Simulation summary

Compound, Symmetry, System, Method, Remark, Result
La3CuSiS7, "P63, hexagonal", "Bi_Si, 1 out of 4", r²SCAN, -, M_tot per cell 1 μB; highest spin moment of any atom 0.203 μB
RaIn2P2, "P63/mmc, hexagonal", "neutral Va_Ra, 30-atom simulation cell", PBEsol, doubtful: the cell isn't fully relaxed, M_tot per cell 0.031 μB; highest spin moment of any atom 0.001 μB
GeBi4Te7, "P-3m1, trigonal", "Mo_Ge, 1 out of 4", r²SCAN+rVV10, "doubtful: the moment doesn't fit the electron count, so bands are partly filled on this k-mesh", M_tot per cell 3.781 μB; highest spin moment of any atom 2.676 μB
Mg6S5Se, "C2/m, monoclinic", "As_S (site 2 of 3), 1 out of 20", BEEF-vdW, -, M_tot per cell 0.998 μB; highest spin moment of any atom 0.273 μB
Ca4AsS2Cl, "I4/mmm, tetragonal", "Si_As, 1 out of 4", r²SCAN, -, M_tot per cell 1 μB
NaCaLaF6, P3, "neutral F vacancy (next to 1 Ca, 8 F, 2 La and 1 Na), 27-atom cell", PBEsol, -, M_tot per cell 1 μB; highest spin moment of any atom 0.085 μB
reidite (ZrSiO4), "I41/a, tetragonal", "Fe_Zr, 1 out of 8", r²SCAN, -, M_tot per cell 6 μB; highest spin moment of any atom 4.155 μB
Mg2SeTe, "R-3m, rhombohedral", "neutral Mg_i, 52-atom simulation cell", r²SCAN, "doubtful: the moment doesn't fit the electron count, so bands are partly filled on this k-mesh", M_tot per cell 1 μB; highest spin moment of any atom 0.055 μB
Fe5Ge3, "P63/mcm, hexagonal", "In_Ge, 1 out of 12", PBEsol, doubtful, M_tot per cell 37.04 μB
pyrite-type PtN2, -, "Mo_Pt, 1 out of 16", PBEsol, "doubtful: the moment doesn't fit the electron count, so bands are partly filled on this k-mesh", M_tot per cell 2.374 μB; highest spin moment of any atom 1.426 μB
ilmenite-type LiNbO3, "R-3, rhombohedral", "Rh_Nb, 1 out of 8", PBEsol+SOC, -, M_tot per cell 1.968 μB; highest spin moment of any atom 0.968 μB; largest orbital moment magnitude on any atom 0.234 μB
NaCl-type SnTe, -, "Rh_Sn, 1 out of 16", Hartree-Fock, doubtful, M_tot per cell 1 μB
beta-TaNO, P21/c, "Cr substituting for Ta, 1 in 8", N12, -, M_tot per cell 1 μB; highest spin moment of any atom 1.133 μB
tetragonal Zn2TiO4, -, "Te_Zn (6-fold site), 1 out of 8", rev-vdW-DF2+U, -, M_tot per cell 2.001 μB; highest spin moment of any atom 0.912 μB
K2BaThS4, P2/m, "neutral Ba vacancy, 32-atom cell", PBEsol, "doubtful: the moment doesn't fit the electron count, so bands are partly filled on this k-mesh", M_tot per cell 1.834 μB; highest spin moment of any atom 0.221 μB
Sr2SnO4, P42/ncm, "Gd substituting for Sr, 1 in 8", r²SCAN, doubtful, M_tot per cell 7.005 μB; highest spin moment of any atom 6.750 μB